α-cristobalite SiO2 (101) with silanol number α_OH = 4.9 nm⁻² (single silanols), O atom (in C3H9O5Si; bonded to 2 O) of the adsorbed product of the step O-SiMe(OMe)2* + O3 → O-Si(OMe)2(OOOMe)* (earlier: SiMe(OMe)3 binds at O-H and loses OMe as MeOH), surface concentration Γ = 0.61 nm⁻² by HSE06 ΔSCF on r²SCAN+rVV10 geometries (remark: its lab check passed, but had no case like this; the product may have lower forms; less sure, as electrons probably drifted into a level that the hole pulls down) => core-level O 1s binding energy (from the vacuum level of the adsorbate-free surface, calibrated to one measured line) 540.98 eV, core-level O 1s binding-energy shift (relative to the substrate's own line) 3.02 eV
hydroxylated m-HfO2(-111) with 2.3 terminal OH, 2.3 bridging OH and 2.3 H2O per nm², surface O atom (bonded to H and 3 Hf; donating an H bond to S; 1.3 Å below the adsorbate-free surface's top heavy atom) beside reacted H2S (split into SH (on Hf) and H (on O)), surface concentration Γ = 0.76 nm⁻² by PBEsol ΔSCF on r²SCAN+rVV10 geometries (remark: its lab check passed, but had no case like this; other products may be lower) => core-level O 1s binding energy (from the vacuum level of the adsorbate-free surface, calibrated to one measured line) 536.16 eV, core-level O 1s binding-energy shift (relative to the substrate's own line) 1.27 eV
hydroxylated α-Al2O3(1-102) surface with 4.1 terminal and 4.1 bridging OH groups per nm², surface O atom (bonded to H and Al, and to Si of the adsorbate; donating an H bond to Cl; 0.2 Å above the adsorbate-free surface's top heavy atom) beside reacted SiCl4 (split into Cl3Si (on O) and Cl (on Al)), surface concentration Γ = 0.82 nm⁻² by PBEsol ΔSCF on r²SCAN+rVV10 geometries (remark: its lab check passed, but had no case like this; other products may be lower) => core-level O 1s binding energy (from the vacuum level of the adsorbate-free surface, calibrated to one measured line) 538.50 eV, core-level O 1s binding-energy shift (relative to the substrate's own line) 2.63 eV
clean m-ZrO2(-111), surface O atom (bonded to H and 2 Zr; 0.1 Å above the adsorbate-free surface's top heavy atom) beside reacted CF3COOH (split into C2F3O2 (on Zr) and H (on O)), surface concentration Γ = 0.75 nm⁻² by r²SCAN ΔSCF on r²SCAN+rVV10 geometries (remark: its lab check passed, but had no case like this; other products may be lower) => core-level O 1s binding energy (from the vacuum level of the adsorbate-free surface, calibrated to one measured line) 536.79 eV, core-level O 1s binding-energy shift (relative to the substrate's own line) 1.64 eV, initial-state part of the O 1s shift (relative to the substrate's own line) 0.41 eV, final-state (screening) part of the O 1s shift (relative to the substrate's own line) 1.23 eV
(001)-oriented anatase TiO2 after surface hydroxylation (4.7 × 10¹⁴ terminal OH groups/cm²), O atom (in C2H3O2; bonded to C; accepting 2 H bonds from O) of the adsorbed product of the step OH* + AcOH → OAc* + H2O, surface concentration Γ = 0.78 nm⁻² by HSE06 ΔSCF on r²SCAN+rVV10 geometries (remark: the real surface's full reconstruction is left out; the product may have lower forms) => core-level O 1s binding energy (from the vacuum level of the adsorbate-free surface, calibrated to one measured line) 537.33 eV, core-level O 1s binding-energy shift (relative to the substrate's own line) 1.57 eV